First-principles data

Within DFT-HSE06, a Si vacancy with added H near the interface of SiO2 on the polar faces of 4H-SiC (3.2 Å into the 4H-SiC from interface 1, the Si face, (0001), of 4H-SiC against SiO2) (remark: one site in one model; the defect moves or rebonds away from this site; the passivant doesn't stay bonded at the defect; not checked against measurements) is found to have a binding energy (positive if bound) relative to interstitial H 7.0 Å into the 4H-SiC (Fermi level at the VBM of 4H-SiC) of 1.05 eV.